Tl3Cr2NpSe6 (C2/m); r2SCAN+rVV10; n(Tl 6s) per atom summed over filled states 1.8; band center ε_6s − EF of occupied Tl states -5.48 eV; n(Tl 6p) per atom summed over filled states 1.0; n(Cr 3d) per atom summed over filled states 4.7; band center ε_3d − EF of occupied Cr states -2.65 eV; n(Np 6d) per atom summed over filled states 2.1
HfCu2Au (#59); r2SCAN; n(Hf 5d) per atom summed over filled states 3.3; band center ε_5d − EF of occupied Hf states -2.88 eV; n(Cu 3d) per atom summed over filled states 9.7; band center ε_3d − EF of occupied Cu states -3.20 eV; n(Au 5d) per atom summed over filled states 9.5; band center ε_5d − EF of occupied Au states -5.55 eV
Ti20Se19 (#1); r2SCAN; n(Ti 3d) per atom summed over filled states 3.0; band center ε_3d − EF of occupied Ti states -2.06 eV; n(Se 4p) per atom summed over filled states 4.6; band center ε_4p − EF of occupied Se states -4.86 eV
RaNiCm2O5 (#71); r2SCAN+U; n(O 2p) per atom summed over filled states 5.0; O 2p-band center vs. VBM (occupied states) -2.56 eV
Au10Zn2Bi (Fmmm); r2SCAN; n(Bi 6p) per atom summed over filled states 3.3; band center ε_6p − EF of occupied Bi states -3.23 eV
SrAs2 (#11); r2SCAN+rVV10; n(As 4s) per atom summed over filled states 1.8; band center ε_4s − EF of occupied As states -10.99 eV; n(As 4p) per atom summed over filled states 3.8; band center ε_4p − EF of occupied As states -3.14 eV
C12H24Cl2CuN4O18Sr2 (#2); r2SCAN+rVV10; n(N 2p) per atom summed over filled states 3.3; N 2p-band center vs. VBM (occupied states) -4.85 eV; n(H 1s) per atom summed over filled states 0.4; H 1s-band center vs. VBM (occupied states) -7.13 eV; n(Cl 3p) per atom summed over filled states 5.7; Cl 3p-band center vs. VBM (occupied states) -1.61 eV
LaFeIn5 (#123); r2SCAN; n(La 5d) per atom summed over filled states 2.5; band center ε_5d − EF of occupied La states -2.28 eV; n(La 4f) per atom summed over filled states 0.1; band center ε_4f − EF of occupied La states -1.27 eV; n(Fe 3d) per atom summed over filled states 6.7; band center ε_3d − EF of occupied Fe states -2.57 eV
Cs2K2Au2O (#12); r2SCAN; n(O 2p) per atom summed over filled states 5.4; O 2p-band center vs. VBM (occupied states) -0.30 eV
YMg9Pd2 (#141); r2SCAN; n(Y 4d) per atom summed over filled states 2.5; band center ε_4d − EF of occupied Y states -1.12 eV; n(Pd 4d) per atom summed over filled states 9.7; band center ε_4d − EF of occupied Pd states -3.14 eV
Pd3SbTe (#26); r2SCAN; n(Te 5s) per atom summed over filled states 1.8; band center ε_5s − EF of occupied Te states -12.12 eV; n(Te 5p) per atom summed over filled states 4.1; band center ε_5p − EF of occupied Te states -3.85 eV
K2SrCdF6 (#14); r2SCAN; n(K 3p) per atom summed over filled states 6.0; K 3p-band center vs. VBM (occupied states) -10.05 eV; n(Cd 4d) per atom summed over filled states 10; Cd 4d-band center vs. VBM (occupied states) -4.49 eV; n(F 2p) per atom summed over filled states 5.8; F 2p-band center vs. VBM (occupied states) -1.21 eV
zinc orthoarsenite (#55); r2SCAN; n(Zn 3d) per atom summed over filled states 9.9; Zn 3d-band center vs. VBM (occupied states) -4.72 eV; n(As 4s) per atom summed over filled states 1.3; As 4s-band center vs. VBM (occupied states) -6.73 eV; n(As 4p) per atom summed over filled states 1.7; As 4p-band center vs. VBM (occupied states) -3.78 eV
Y2MgIn2 (#127); r2SCAN; n(Y 4d) per atom summed over filled states 2.1; band center ε_4d − EF of occupied Y states -1.43 eV; n(In 5s) per atom summed over filled states 1.2; band center ε_5s − EF of occupied In states -5.69 eV; n(In 5p) per atom summed over filled states 2.7; band center ε_5p − EF of occupied In states -1.84 eV
BaSrAgGe3 (#69); r2SCAN; n(Ge 4p) per atom summed over filled states 3.4; band center ε_4p − EF of occupied Ge states -2.76 eV
Ta2RhIrSn2 (#6); r2SCAN; n(Sn 5s) per atom summed over filled states 1.3; Sn 5s-band center vs. VBM (occupied states) -7.73 eV; n(Sn 5p) per atom summed over filled states 3.0; Sn 5p-band center vs. VBM (occupied states) -2.81 eV
ThRh2Ge2 (#139); r2SCAN; n(Th 6d) per atom summed over filled states 2.7; band center ε_6d − EF of occupied Th states -2.95 eV; n(Th 5f) per atom summed over filled states 0.5; band center ε_5f − EF of occupied Th states -2.13 eV; n(Rh 4d) per atom summed over filled states 8.3; band center ε_4d − EF of occupied Rh states -3.13 eV
C14H14BrNO5 (P21); r2SCAN+rVV10; n(C 2p) per atom summed over filled states 2.7; C 2p-band center vs. VBM (occupied states) -5.32 eV; n(H 1s) per atom summed over filled states 0.7; H 1s-band center vs. VBM (occupied states) -5.65 eV; n(O 2p) per atom summed over filled states 4.4; O 2p-band center vs. VBM (occupied states) -4.55 eV
Ti2VO2(PO4)2 (#14); r2SCAN+U; n(Ti 3d) per atom summed over filled states 1.9; Ti 3d-band center vs. VBM (occupied states) -5.77 eV; n(V 3d) per atom summed over filled states 3.4; V 3d-band center vs. VBM (occupied states) -1.09 eV; n(P 3p) per atom summed over filled states 1.0; P 3p-band center vs. VBM (occupied states) -8.14 eV
BaRhIn3 (#62); r2SCAN; n(Ba 5p) per atom summed over filled states 5.9; band center ε_5p − EF of occupied Ba states -13.79 eV; n(Rh 4d) per atom summed over filled states 8.5; band center ε_4d − EF of occupied Rh states -2.14 eV; n(In 5s) per atom summed over filled states 1.2; band center ε_5s − EF of occupied In states -5.40 eV
YPtGa6 (#123); r2SCAN; n(Ga 4p) per atom summed over filled states 2.1; band center ε_4p − EF of occupied Ga states -4.10 eV
Mg2ZnGa9 (#123); r2SCAN; n(Zn 3d) per atom summed over filled states 10; band center ε_3d − EF of occupied Zn states -7.76 eV; n(Ga 4s) per atom summed over filled states 1.3; band center ε_4s − EF of occupied Ga states -5.65 eV; n(Ga 4p) per atom summed over filled states 2.2; band center ε_4p − EF of occupied Ga states -4.14 eV
SrPt2SnGe (#129); r2SCAN; n(Pt 5d) per atom summed over filled states 9.1; band center ε_5d − EF of occupied Pt states -3.59 eV; n(Sn 5s) per atom summed over filled states 1.5; band center ε_5s − EF of occupied Sn states -7.80 eV; n(Sn 5p) per atom summed over filled states 2.9; band center ε_5p − EF of occupied Sn states -3.49 eV
NaH4F5 (#88); r2SCAN; n(H 1s) per atom summed over filled states 0.3; H 1s-band center vs. VBM (occupied states) -4.58 eV; n(F 2p) per atom summed over filled states 5.6; F 2p-band center vs. VBM (occupied states) -1.23 eV